compound; space group; case; method; remark; result
LiSi2As3; #36; -; a fit to the RPA's screening (on r²SCAN's bands); -; screening wavenumber 1.18 Å⁻¹
NbTcB2; Amm2; -; r2SCAN meta-GGA; -; net spin moment 0.00 μB/atom
Tl4Al3Si3O12F; P-43n; -; HSE06 hybrid DFT; -; theoretical min. direct gap 5.16 eV
selenium dioxide; #135; -; HSE06+D3; -; theoretical energy band gap 5.19 eV
Na2BaBi2; R-3m; -; HSE06+D3; -; volume 32.2 Å^3/atom
CuCd2GaTe4; #121; -; HSE06+D3; -; theoretical energy band gap 1.51 eV
NbVTc2; Fm-3m; -; phonons alone in PBEsol, at 300 K, with spin-orbit coupling; -; "resistivity due to phonon scattering at 300 K, calculated with spin-orbit interaction 9.49 micro-ohm cm; electron mean free path at 300 K including spin-orbit coupling 20.8 nm"
ZnAs2Cl2; #166; -; rev-vdW-DF2; -; volume 23.9 Å^3/atom
Zn2SnSiN4; #82; (123) surface; r2SCAN meta-GGA; may be polar; surface energy γ 2.18 J/m2
Ti2NbRe; Fm-3m; -; r2SCAN meta-GGA; -; "crystal density 9.67 g/cm3; energy relative to the most stable decomposition products 129 meV per atom; cohesive energy (E_coh) 5.97 eV per atom; N(EF) 1.36 per eV per atom"
BeGeN2; #122; -; r²SCAN+rVV10; -; bulk modulus B 212 GPa
CaAlO(BO3); #66; -; r2SCAN meta-GGA; -; "crystal density 2.59 g/cm3; energy relative to the most stable decomposition products 12 meV per atom; cohesive energy (E_coh) 6.46 eV per atom"
SrMg(TeO3)2; Pnma; temperature: 300; Boltzmann equation in r²SCAN; -; "average lattice thermal conductivity at 300 K (r2SCAN) 0.94 W/(m K); lowest directional κL at 300 K (r2SCAN, phonon BTE) 0.64 W/(m K); κph anisotropy ratio (max/min, 300 K, r2SCAN-BTE) 2.19; mean phonon Γ/ω at 300 K (r2SCAN BTE) 7.60 %; Wigner coherence term as a fraction of the total lattice thermal conductivity at 300 K (r2SCAN, Boltzmann transport) 50.00 %"
Ag2BeGeTe4; #82; temperature: 900, bands: hse06, carriers: holes, doping: 19; phonons at Γ and the response to a field (r²SCAN); -; "AMSET input static dielectric constant ε0 13.1; effective POP energy 20 meV"
MoNS; R-3m; -; r²SCAN+rVV10; -; volume 13.5 Å^3/atom
Ga3GeCN3; Pmn21; temperature: 300; r2SCAN meta-GGA; -; "highest principal lattice thermal conductivity (LTC) at 300 K from an r2SCAN phonon BTE calculation 131.29 W/(m K); mean κ_lat at 300 K with no phonon–isotope scattering (r2SCAN phonon BTE) 147.86 W/(m K); r2SCAN BTE 4ph share of heat-carrying phonon scattering at T = 300 K 3.4 %; phonon mean free path at 50% cumulative lattice thermal conductivity at 300 K (BTE, r2SCAN) 450.2 nm; lattice thermal conductivity κa at 300 K from r2SCAN BTE calculations 125.54 W/(m K); r2SCAN lattice thermal conductivity κL in the b direction at 300 K from the phonon Boltzmann equation 119.70 W/(m K)"